First-principles data

We ran r2SCAN+rVV10 on C14H10FNOS (P-1) and found that its number of electrons in occupied 2p states per N atom is 3.6, its centre of gravity of the occupied N 2p states with respect to the top of the valence band is -3.94 eV, its number of electrons in occupied 3p states per S atom is 3.9, its centre of gravity of the occupied S 3p states with respect to the top of the valence band is -3.74 eV, its number of electrons in occupied 2p states per F atom is 5.3 and its centre of gravity of the occupied F 2p states with respect to the top of the valence band is -6.44 eV.